Computed values

Calculations on monoclinic Mg2NiGe2 (C2/m) with r2SCAN meta-GGA yield a mean Bader charge (Mg) of 1.61 e, a mean Bader charge (Ni) of -0.78 e and a mean Bader charge (Ge) of -1.21 e. With r2SCAN meta-GGA, we obtain for hexagonal Mg2AuAl (P6_3/mmc) an interband ε2 (0.5 eV) of 11, an interband ε2 (0.75 eV) of 5.4, an interband ε2 (1 eV) of 5.1, an interband ε2 (1.25 eV) of 7.2, an interband ε2 (1.5 eV) of 17 and an interband ε2 (2 eV) of 34. With r2SCAN shifted to the HSE06 gap, we obtain for tetragonal AgMg2InS4 (I-42m) a refractive index at 589 nm (across c) of 2.30 and a refractive index at 589 nm (along c) of 2.27. With r2SCAN meta-GGA, we obtain for CaCdSi2O6 (P-1) a nearest neighbours (Si–O) of 1.59 Å, a nearest neighbours (Cd–O) of 2.17 Å and a nearest neighbours (Ca–O) of 2.30 Å.